Simulation summary

AgCuSe (silver copper selenide) (Cmcm, orthorhombic) by r²SCAN => lowest optical phonon at the zone centre (negative if imaginary) 27.28 cm⁻¹
Ni2GeSi (Pmm2), +3% uniaxial strain along [100], other dimensions held by MACE-MPA-0 (machine-learned potential) (remark: doubtful) => energy relative to the unstrained cell 5.567 meV/atom, uniaxial stress, positive in tension 4.666 GPa
CdZn2Se3 (P3m1), +0.5% uniaxial strain along [11-20] by Stillinger-Weber (force field) => volume 24.4 Å³ per atom
NiW$_3$ (Fm$\bar{3}$m, cubic) by LDA => formation energy 0.25 eV per atom
GaMn (Pm$\bar{3}$m, cubic) by MACE-MPA-0 (machine-learned potential) (remark: not the ground state) => formation energy -0.12 eV per atom
Ga$_2$AlAs$_3$ (P3m1, trigonal), biaxially strained by -0.8% in the (10$\bar{1}$0) plane by PET-OMAD-S (machine-learned potential) => energy relative to the unstrained cell 1.218 meV/atom, mean in-plane stress, positive in tension -1.074 GPa
B2 rhodium aluminide by TPSS => density of states within about 0.2 eV of the Fermi level 0.260 states/eV per atom, Drude plasma energy (mean over directions) 4.841 eV, resistivity times mean free path, ρλ (mean over directions) 17.39 10⁻¹⁶ Ω m²
dolomite-type BaB$_2$SnO$_6$ by HSE06@PBE => theoretical band gap 5.69 eV
hexagonal-diamond germanium by PET-MAD-S 1.6 (machine-learned potential) => transverse speed of sound in a polycrystal 2.694 km/s, elastic Debye temperature 312.5 K; vs lab value: Ge (Fd-3m): transverse speed of sound 3.1 km/s (293 K), Debye temperature 374 K
Mo$_2$TiN$_3$ (P$\bar{6}$m2, hexagonal) by GGA-PBE (remark: doubtful: it includes the strain energy of another functional's geometry) => formation energy -0.79 eV per atom
ZrO2 (P42/nmc), -3.6% biaxial strain in the (110) plane, other dimensions held by GGA-PBE => electron effective mass 0.75 electron masses
AgCrS$_2$ (silver chromium disulfide) (P$\bar{3}$m1, trigonal), at the lattice parameters of NaCrS$_2$ by PBEsol+U => magnetic moment 0.75 μB per atom